SrScP (P4/nmm), (100) surface, 22.9 Å film | HSE06 | calculated E_gap 0.00 eV
K2Mg2Si2O7 (P-31m), (10-10) surface, 8.8 Å film | HSE06 | calculated minimum vertical band gap 4.672 eV
Mo6BaTe6 (P-6, #174) | HSE06 | calculated highest occupied to lowest unoccupied eigenvalue gap 0.057 eV
NiErC2 (Amm2, #38), lutetium substituting for erbium (Lu_{Er}), 25% Lu substitution | HSE06 | total magnetic moment per cell 9.048 μ_B | largest on-site spin moment 3.002 μ_B
cadmium(II) selenide (CdSe) (P42/mnm, #136) | HSE06 | formation enthalpy -0.73 eV atom⁻¹; vs measured: CdSe (P63mc): formation enthalpy -136.1 kJ/mol (298 K)
Mo3Ti5 (Pmm2, #25), neutral interstitial boron atom (B_{i}), supercell of 32 atoms, under molybdenum-rich conditions | PET-OMAD-S (machine-learned potential) | formation enthalpy -0.05 eV
ordered In0.4Ga0.6P0.2Sb0.8 (11-20) surface (R3m, #160), 6.5 Å thick film | rev-vdW-DF2 | IP 4.82 eV
AuKC2 (P4/mmm, #123) | rVV10 | calculated minimum vertical band gap 1.904 eV